Calculations on inverse spinel cadmium orthostannate [Imma, orthorhombic] with BLYP yield a calculated smallest direct gap of 0.455 eV.